First-principles data

CrFeB3 [Cmcm]; r2SCAN; bulk modulus: 245 GPa